Simulation summary

## MoP (11-21) twin boundary (WC type)
r²SCAN results
shortest Mo-Mo distance: 3.00 Å
shortest Mo-P distance: 2.41 Å
shortest P-P distance: 2.47 Å

## Σ33 (714)[11-2] symmetric tilt grain boundary in bcc Mo
r²SCAN results
shortest Mo-Mo distance: 2.42 Å